formula & space group & case & theory & remark & ΔE (vs. P63/mmc phase) [meV atom⁻¹] \\
\hline
rhombohedral GaS & No. 166 & - & PBE & doubtful: it includes the strain energy of another functional's geometry & 4.61 \\
cubic BN & No. 225 & - & rev-vdW-DF2 & - & 1729 \\
C & R-3m & started as R-3m (form 1) & GFN1-xTB (tight binding) & - & 0.56 \\
δ-MoN & P63mc & - & PET-OMAD-S (machine-learned potential) & doubtful: it includes the strain energy of another functional's geometry & -13.66 \\
face-centered cubic Mg & - & - & TPSS & doubtful: it includes the strain energy of another functional's geometry & -0.93 \\
B3 HfN & - & - & r²SCAN+rVV10 & doubtful: it includes the strain energy of another functional's geometry & 273.1 \\
Al & Im-3m & - & SevenNet-0 (machine-learned potential) & - & 48.80 \\
cubic BaZrO$_{3}$ & - & input structure: Amm2 (No. 38) & r2SCAN & - & -65.59 \\
hexagonal NbN & No. 186 & - & PW91 & doubtful: it includes the strain energy of another functional's geometry & 352.5 \\
3C-SiC & No. 216 & - & LDA & - & -676.9 \\
tetragonal CuSe & No. 129 & - & PBE & doubtful: it includes the strain energy of another functional's geometry & 50.98 \\
rhombohedral MnZn$_{3}$ & No. 166 & - & LDA & not the ground state; doubtful & 115.8 \\
rhombohedral BaTiO$_{3}$ & - & - & PBEsol & - & -13.53 \\
CrSb & P63/mmc & started as wurtzite & revPBE & doubtful: it includes the strain energy of another functional's geometry & 271.7 \\
monoclinic HgBiO$_{2}$ & No. 11 & - & MACE-MPA-0 (machine-learned potential) & doubtful: it includes the strain energy of another functional's geometry & -85.25 \\
ε-GaTe & - & - & PET-OMat-S (machine-learned potential) & doubtful: it includes the strain energy of another functional's geometry & 0.32 \\
cristobalite-type GeO$_{2}$ & No. 92 & - & PBEsol & - & -156.9 \\
B2 AuZn & No. 221 & - & SevenNet-l3i5 (machine-learned potential) & - & -27.25 \\